[r²SCAN] HgCd2Mg2Te5 [R3m], ε_biax = -2.4% in the (0001) plane: strain energy = 9.090 meV per atom, average in-plane stress (tensile positive) = -1.780 GPa
[PBEsol] alpha-osmium tetraphosphide [P21/c]: polycrystalline shear modulus in the Voigt-Reuss-Hill approximation = 116.0 GPa, polycrystalline Young's modulus (Hill) = 286.8 GPa, polycrystalline Poisson's ratio ν (Hill average) = 0.236, polycrystalline longitudinal elastic wave velocity vl = 7.023 km s⁻¹, transverse sound velocity vt of the polycrystalline aggregate = 4.125 km s⁻¹
[PBEsol] SnSi3O8 [P-4]: electron effective mass = 0.77 m_0
[HSE06] Hg4Be3Se2Te5 [R3m]: theoretical VBM–CBM gap = 0.33 eV
[MACE-MPA-0 (machine-learned potential)] Zr2Ta3Ir [R-3m]: volume per atom = 19.2 A^3/atom
[rSCAN] SrCaYAgSe4 [P2/m]: theoretical VBM–CBM gap = 1.26 eV
[PET-MAD-S 1.6 (machine-learned potential)] HfNbAl4 [F-43m]: polycrystalline shear modulus in the Voigt-Reuss-Hill approximation = 102.0 GPa, polycrystalline Young's modulus (Hill) = 243.3 GPa, elastic stiffness constant C11 = 273.2 GPa, elastic stiffness constant C12 = 61.24 GPa, elastic stiffness constant C44 = 99.47 GPa, polycrystalline Poisson's ratio ν (Hill average) = 0.193
[PBEsol+DMFT] Zn3Rh6NbHf2 [Immm], uniaxially strained by -0.75% along [010]: largest long-lived d-shell local moment in the paramagnetic state = 0.113 Bohr magnetons, largest equal-time local magnetic moment of any d shell = 1.680 Bohr magnetons, quasiparticle mass renormalisation = 1.089
[rSCAN] indium monotelluride [Fm-3m]: density of states within about 0.2 eV of the Fermi energy = 0.483 states/eV per atom, Fermi-surface average of vF = 9.453 10⁵ m/s
[BLYP] CuSbSn [F-43m] (remark: doubtful: it includes the strain energy of another functional's geometry): formation energy per atom = 0.25 eV per atom
[PBEsol+DMFT] SrRh2SiAs [I4mm]: largest long-lived d-shell local moment in the paramagnetic state = 0.069 Bohr magnetons, largest equal-time local magnetic moment of any d shell = 1.160 Bohr magnetons, quasiparticle mass renormalisation = 1.078
[r²SCAN] chalcopyrite SnMgSb2: formation energy per atom = -0.21 eV per atom